CaPtHf2O6 in Cmmm by DFT-r2SCAN => E_f -3.0 eV per atom
CuSeF (-111) surface in No. 2 by DFT-r2SCAN => E_surf 0.4 J/m^2
ordered Sn0.5Ge0.5S (120) surface in No. 31 by r2SCAN+rVV10 => E_surf 0.4 J/m^2
scandium monosulphide (ScS) in No. 194, spin-orbit: if heavy by DFT-r2SCAN => ρ_ph(300 K) along the most conductive axis 18.98 μΩ-cm, resistivity anisotropy ρ_max/ρ_min 1.78, phonon-limited resistivity at 77 K from the Ziman formula (r2SCAN, including any spin-orbit correction) 2.69 μΩ-cm, temperature coefficient of the phonon-limited resistivity at 300 K (r2SCAN, with any spin-orbit correction) 0.391 % per K, Drude momentum relaxation time of electrons at 300 K in r2SCAN, with any spin-orbit coupling correction included 11.7 fs, ħω_p (r2SCAN, incl. any SOC correction) 3.95 eV